Computed values

Hf$_{3}$Se$_{4}$Te$_{2}$ (space group P3m1), neutral Te monovacancy (site 2 of 2), 36 atoms per supercell by TM -> DOS near E$_{F}$ (about ±0.4 eV) 0.281 states/eV per atom
AlGa$_{2}$N$_{2}$P (space group P3m1), In-for-Ga substitution (next to 4 N), substitution level 1/8 by LDA -> DOS near E$_{F}$ (about ±0.4 eV) 0.085 states/eV per atom